Simulation summary

am-InGaZnO4, O atom (bonded to 2 In, 1 Ga and 1 Zn; 3.99 Å from the defect) at interstitial H (charge -1; as a hydroxyl; nearest metals Zn at 2.2 Å, Ga at 2.2 Å, Ga at 2.6 Å, Zn at 2.8 Å and In at 3.1 Å) by r2SCAN (remark: such values missed their lab check; a learned potential made the glass; metals trap two of the electrons, and in HSE06 such forms are almost never as stable as charge +1; includes a lasting rearrangement of the glass) -> C_Q(¹⁷O) 3.44 MHz, EFG tensor asymmetry 0.63
In-Ga-Zn oxide (amorphous, 4:2:3 metal atomic ratio), O atom (bonded to 2 Ga and 1 Zn; to 1 In, 2 Ga and 1 Zn without the defect; 3.20 Å from the defect) at an O vacancy (charge 0; the missing O was bonded to 3 In and 1 Zn; nearest metals Zn at 1.8 Å, In at 2.1 Å, In at 2.6 Å, In at 2.7 Å and Ga at 3.1 Å) by LAK on r²SCAN geometries (remark: such values missed their lab check; a learned potential made the glass) -> C_Q(¹⁷O) -2.22 MHz